Computed values

[ωB97M-V//PBE0-D3(BJ)] gas-phase reaction As(NEt2)3 + H2O → As(NEt2)2(OH) + HNEt2 (remark: not checked against measurements): molar enthalpy of reaction, Δ_rH_m, at 298 K = -24.1 kJ/mol, ΔG_rxn at 298 K and 1 bar = -37 kJ/mol, ΔG_rxn at 500 K and 1 bar = -47 kJ/mol, ΔG_rxn at 700 K and 1 bar = -56 kJ/mol
[LAK on r2SCAN geometries] amorphous In-Ga mixed oxide with a molar In-to-Ga ratio of 3:1, In atom (bonded to 5 O at 2.06 to 2.33 Å), quenched structure 4, no defects (remark: such values missed their lab check, which had only other elements; a learned potential made the glass): C_Q(¹¹⁵In) = 402 MHz
[r²SCAN] S substituting for Al at the Σ7 (321)[-111] symmetric tilt grain boundary in CsCl-type RuAl, substituting on the most compressed Al site, one solute atom per 1.00 nm² (remark: not checked against measurements): energy of the segregated solute minus that of the solute on a substitutional site in bulk RuAl = -0.90 eV
[RPBE] H at the Σ9 (114)[1-10] symmetric tilt grain boundary in bcc Mo, one solute atom per 0.84 nm² (remark: the same calculation in r2SCAN missed its lab check): E_seg at the most stable segregation site, relative to an interstitial site in bulk Mo (negative if bound) = -0.84 eV
[r2SCAN+rVV10//rev-vdW-DF2] Ni(CH₂CHCH₂)* + H* → Ni* + CH₃CHCH₂* on Ni/Si-terminated NiSi(111) (remark: this method puts whole depositions too far uphill): reaction energy at infinite separation of the adsorbed species = 0.03 eV
[HSE06-D3(BJ)//r2SCAN+rVV10] LiF(100), reaction Li* + F* + SiI4(g) → LiI* + SiFI3(g) at a top Li atom (originally bonded to 5 F), 1.18 nm² cell (remark: not checked against measurements): ΔE_uptake of the ligand = -0.25 eV
[RPBE//rev-vdW-DF2] CH₃CH₂CH₃/RhSi(011) (MnP-type, Si-terminated, axes b < a < c) (remark: the same calculation in rev-vdW-DF2 missed its lab check): ΔE_ads (negative for stable adsorption) = 0.20 eV, formation energy referenced to gas-phase CH₄ and H₂ = 1.80 eV
[r2SCAN+rVV10] bare amorphous HfO2, reaction Hf* + 2 Ga(CH3)3(g) → [2 Ga in Hf's place, with 2 CH3 adsorbed]* + Hf(CH3)4(g) at a top Hf atom (originally bonded to 5 O), 1.19 nm² cell (remark: not checked against measurements; one patch of a glass that a learned potential made; the new atom lies far from the old one's site): conversion reaction energy = 1.75 eV
[ωB97X-D3(BJ)] pre-reaction complex of the gas-phase ligand exchange Al(CH₃)₂Cl + AlH₃ → AlH(CH₃)₂ + AlH₂Cl, in the singlet electronic state: Al-Cl internuclear distance for the bond broken in going from reactants to products = 2.11 angstrom, MBO(Al–Cl) for the bond broken during the reaction = 1.15, Al-H internuclear distance for the bond broken in going from reactants to products = 1.72 angstrom, MBO(Al–H) for the bond broken during the reaction = 0.47, Al–H distance (bond formed in the reaction) = 1.72 angstrom, Mayer bond order for the aluminum–hydrogen bond established in the course of the reaction = 0.46
[r²SCAN] Al (space group Fm3̄m), shear plane (111), shear direction [112̄], constant isotropic confining pressure 4 GPa, all other stresses relaxed, stress and strain zeroed after pressurization (remark: past the first instability in r2SCAN): min. Al-Al distance at max. stress (neighbors defined at zero strain) = 2.74 angstrom, longest Al–Al bond length at peak stress (bonds as defined in the unstrained crystal) = 3.06 angstrom
[r²SCAN] amorphous In-Ga mixed oxide with a molar In-to-Ga ratio of 1:5, O atom (bonded to 2 In and 2 Ga; 3.58 Å from the defect) at an O vacancy holding two H (charge +2; as one H on metal and a hydroxyl; the missing O was bonded to 1 In and 3 Ga; nearest metals Ga at 1.9 Å, Ga at 2.2 Å, Ga at 2.3 Å, In at 2.5 Å and Ga at 3.6 Å) (remark: such values missed their lab check; a learned potential made the glass): ¹⁷O quadrupole coupling C_Q (eQV_zz/h) = -2.61 MHz, EFG asymmetry parameter η = 0.23
[rev-vdW-DF2//PBE0-D3(BJ)] gas-phase reaction Al(CH3)ClF → AlCl + CH3F (remark: the same calculation in ωB97M-V missed its lab check on main-group barriers): single-step activation enthalpy at 298 K = 383.6 kJ/mol
[DD-RSH-CAM] alpha-AlF₃ (space group R3̄c), Oᵢ (remark: a lower state may be missing; the carriers may be the host's own; a charge may not be stable; the host's gap may be too wide; this method missed its lab check): ε(2+/1+) − E_v = 2.19 eV, E_c − ε(2+/1+) = 13.32 eV
[harmonic transition-state theory on r2SCAN+rVV10//rev-vdW-DF2] reaction Ti(CH3)2Cp2* → Ti(cyclo[CCHCHCHCH])(CH3)2(Cp)* + H* on Si-terminated C54-TiSi2(111) precovered with 17.6 Ti per nm², slab area 1.82 × 10⁻¹⁴ cm² per cell (remark: the same calculation in rev-vdW-DF2 missed its lab check on clean surfaces' barriers; may include the slab's own magnetism; the program warned about an electronic state; the barrier may be too low, as DFT didn't follow the whole path; may be too fast, as any rise to the separated fragments isn't counted): log10 of the reaction probability per incident gas molecule at 300 °C = 0.0
[harmonic transition-state theory on optB88-vdW//rev-vdW-DF2] the reaction cyclo[CH(SiCl2)CHCHCHCH]* → (Cp)* + SiCl2* on Si-terminated IrSi(011) (axes b < a < c) (remark: the same calculation in rev-vdW-DF2 missed its lab check on barriers): log10(k_1/s⁻¹), forward step, T = 200 °C = 1.7, log10(k_1/s⁻¹), forward step, T = 300 °C = 3.8, log10(k_1/s⁻¹), forward step, T = 400 °C = 5.3, base-10 logarithm of the per-site reverse rate constant in s⁻¹ at 300 °C and unit coverages = 5.5
[RPBE] Ni (space group Fm3̄m), interstitial hydrogen atom at the 1/2⟨110⟩ edge dislocation, b = 1/2⟨110⟩, ξ ∥ ⟨112⟩, (111) glide plane, defect repeated periodically every 8.7 Å along the line (remark: the same calculation in r2SCAN missed its lab check; may be wrong, to judge by measurements): defect–dislocation binding energy, positive for attraction = 0.13 eV